{"formula": "SrMgGe₃(001)", "sg": "Cmcm", "case": "film 8.1 angstroms in thickness", "xc": "GGA-PBEsol", "remark": "doubtful", "work function [eV]": 3.9}
{"formula": "Sc₂SiGe", "sg": "Pm", "xc": "rMS-RPBEl", "density of states within about 0.4 eV of the Fermi level [states/eV per atom]": 0.493}
{"formula": "CoPd₄Al₅", "sg": "P4/mmm", "xc": "PBEsol+DMFT", "largest lasting moment of a d shell in the paramagnet [μB]": 0.319, "largest instantaneous moment of a d shell [μB]": 1.328, "mass enhancement of the quasiparticles": 1.333}
{"formula": "Pt5S4", "sg": "P21/c", "xc": "PET-MAD-S 1.6 (machine-learned potential)", "bulk modulus [GPa]": 153}